Formula & Symmetry & Case & Theory & Electron affinity [eV] \\
\hline
orthorhombic Al2AsSb & Pmc21, #26 & (010)-oriented surface, 7.2 Å thick film & DFT-HSE06 & 3.86 \\